ordered Al0.25Ga0.75P in P-43m, No. 215 was studied in PBEsol (remark: doubtful: it includes the strain energy of another functional's geometry), where its energy of mixing from AlP and GaP in the F-43m structure equals 2.881 meV/atom.

Within r²SCAN, ordered Al0.75Ga0.25P in P-43m, No. 215 is found to have an energy of mixing from AlP and GaP in the F-43m structure of 2.694 meV/atom.